La3Al2MoO9 (space group P-3m1) was studied in r²SCAN+U, where its aluminum electric field gradient (Vzz) equals 0.082 ×10²¹ V/m², its quadrupole asymmetry parameter for aluminum equals 0.03, its modulus of the aluminum nuclear quadrupole coupling e²Qq/h equals 0.291 MHz, its highest NQR transition frequency for Al equals 0.087 MHz, its molybdenum electric field gradient (Vzz) equals -2.64 ×10²¹ V/m² and its quadrupole asymmetry parameter for molybdenum equals 0.03.

Within r²SCAN, LaMg6Zn4 (space group P-6m2, no. 187) is found to have a number of electrons in occupied 5d states per La atom of 3.1, a La 5d-band center vs. EF (occupied states) of -1.40 eV, a number of electrons in occupied 4f states per La atom of 0.1, a La 4f-band center vs. EF (occupied states) of -1.03 eV, a number of electrons in occupied 3d states per Zn atom of 10 and a Zn 3d-band center vs. EF (occupied states) of -7.51 eV.

Within r²SCAN+rVV10, Cu2MnSnTe2Se2 (space group C2, no. 5) is found to have a number of electrons in occupied 5p states per Sn atom of 2.1, a number of electrons in occupied 5s states per Te atom of 1.8, a centroid of the occupied Te 5s PDOS (E_VBM = 0) of -11.73 eV, a number of electrons in occupied 5p states per Te atom of 4.6, a centroid of the occupied Te 5p PDOS (E_VBM = 0) of -3.19 eV and a number of electrons in occupied 4p states per Se atom of 4.8.

Within r²SCAN+rVV10, C10H9BrO2 (space group P-1) is found to have a number of electrons in occupied 2p states per C atom of 2.8, a centroid of the occupied C 2p PDOS (E_VBM = 0) of -5.17 eV, a number of electrons in occupied 1s states per H atom of 0.6, a centroid of the occupied H 1s PDOS (E_VBM = 0) of -5.92 eV, a number of electrons in occupied 2p states per O atom of 4.6 and a centroid of the occupied O 2p PDOS (E_VBM = 0) of -4.39 eV.

Within r²SCAN, CoNi7 (space group Fm-3m) is found to have a V/N of 10.6 Å3/atom.

Ru3Al2Ge (space group Cmmm, no. 65) was studied in r²SCAN, where its Ru–Ge nearest-neighbor distance equals 2.54 Å and its Ru–Al nearest-neighbor distance equals 2.58 Å.

MoFeIr2 (space group I4/mmm, no. 139) was studied in r²SCAN, where its calculated band gap equals 0.00 eV.

Within r²SCAN, Nb2NiSi2 (space group Immm, no. 71) is found to have an absorptive part ε2 of the interband dielectric function averaged from 800 to 2500 nm of 40.

AgBi2InSe5 (space group Cmc21) was studied in r²SCAN shifted to the HSE06 gap + SOC, where its refractive index in the long-wavelength limit equals 3.48, its electronic contribution to the dielectric constant equals 12.1, its RI at 589 nm equals 4.63, its long-wavelength birefringence equals 0.287, its optical anisotropy Δn (589 nm) equals 0.425 and its direct absorption edge (α = 1 μm⁻¹) equals 1.32 eV.

NaPr2(SO4)2F3 (space group C2/c) was studied in r²SCAN (remark: 4f levels left out), where its energy above hull (E_hull) equals 0.0 meV/atom and its mass per unit volume equals 4.57 g/cm^3.

Ag3Bi3MnSe8 (space group R-3m) was studied in r²SCAN + SOC, where its orbital magnetic moment of silver with spins along c equals 0.003 μB, its orbital magnetic moment of bismuth with spins along c equals -0.002 μB, its orbital magnetic moment of manganese with spins along c equals 0.025 μB, its Ag orbital moment for magnetization along the a axis equals 0.002 μB, its Bi orbital moment for magnetization along the a axis equals -0.003 μB and its Mn orbital moment for magnetization along the a axis equals 0.031 μB.

V7Mo2 (space group C2/m, no. 12) was studied in r²SCAN, where its elastic constant C11 equals 285 GPa, its elastic constant C12 equals 139 GPa, its elastic constant C13 equals 167 GPa, its elastic constant C22 equals 310 GPa, its elastic constant C23 equals 141 GPa and its elastic constant C33 equals 297 GPa.